Computed values

The band of the antisymmetric deformation of SnH3 bonded to Si (2 modes per cell) at the reacting site after the step SnH4(g) → SnH3* + H* (at the two atoms of one dimer (bare Si and bare Si)) on clean Si(001)-2×1 (2.4 nm² cell) was studied in rev-vdW-DF2 (remark: the product may have lower forms), where its mean harmonic wavenumber weighted by IR intensity equals 681 cm^-1.
Within r²SCAN+rVV10, the band of the bend of OH bonded to Si (the higher in wavenumber of 2 such; 7 modes per cell) on α-quartz SiO2(0001) with 9.7 geminal silanols per nm² (1.4 nm² cell) (remark: such values missed their lab check in r2SCAN+rVV10) is found to have a mean harmonic wavenumber weighted by IR intensity of 1074 cm^-1 and a harmonic wavenumber ν̃ of the deuterated analogue (D instead of H) of 791 cm^-1.